First-principles data

We ran r²SCAN molecular dynamics on one impact of a neutral 25 eV Ar atom on Si–H-terminated α-cristobalite SiO2(101) (4.9 Si–H nm⁻²) (incident along the normal, on a line that passes 0.66 Å from H 0.8 Å above the top and 1.16 Å from Si 0.5 Å below the top, slab at 0 K) (remark: the total energy wasn't well conserved; an atom too slow to escape was removed all the same; one trajectory, not a mean) and found that its final kinetic energy of the remaining atoms after 552 fs is 4.30 eV, its end-of-run PE gain (after 552 fs) is 8.64 eV and its energy transferred to the surrounding solid, modelled by damping, over the full 552 fs trajectory is 10.63 eV.
We ran r²SCAN molecular dynamics on one impact of a neutral 75 eV Ar atom on pristine tungsten (110) surface (incident along the normal, aimed at a point 0.1 Å from the middle of the widest gap between the top atoms, on a line that passes 1.57 Å from W at the top and 1.73 Å from W at the top, slab at 0 K) (remark: one trajectory, not a mean) and found that its final kinetic energy of the remaining atoms after 705 fs is 15.57 eV, its end-of-run PE gain (after 705 fs) is 22.36 eV and its energy transferred to the surrounding solid, modelled by damping, over the full 705 fs trajectory is 33.24 eV.
When one impact of a neutral 25 eV H atom on bare MgO(100) slab (incident along the normal, aimed at a point 0.1 Å from the highest Mg atom, on a line that passes 0.10 Å from Mg at the top and 0.09 Å from O 2.1 Å below the top, slab at 0 K) is calculated with r²SCAN molecular dynamics (remark: the pseudopotentials make the closest collision's repulsion too high; one trajectory, not a mean), the final kinetic energy of the remaining atoms after 84 fs is 1.58 eV, the end-of-run PE gain (after 84 fs) is 1.95 eV and the energy transferred to the surrounding solid, modelled by damping, over the full 84 fs trajectory is 0.02 eV.
We ran r²SCAN molecular dynamics on one impact of a neutral 25 eV Ar atom on aminated monoclinic HfO2 (001) carrying 3.8 μ-NH2 per nm² plus 3.8 μ-OH per nm² (incident along the normal, aimed at a point 0.1 Å from the highest Hf atom, on a line that passes 1.90 Å from H 1.2 Å above the top and 1.82 Å from N 0.4 Å above the top, slab at 0 K) (remark: one trajectory, not a mean) and found that its final kinetic energy of the remaining atoms after 145 fs is 4.96 eV, its end-of-run PE gain (after 145 fs) is 7.45 eV and its energy transferred to the surrounding solid, modelled by damping, over the full 145 fs trajectory is 0.23 eV.